crystal & system & theory & remark & E(heaped or upright) − E(flat-lying) [eV] \\
\hline
a 4-atom Sn cluster on bare CoSi2(111), ending in a Si-Co-Si trilayer & unreacted with the surface & r2SCAN+rVV10 & this method missed its lab check & 0.69 \\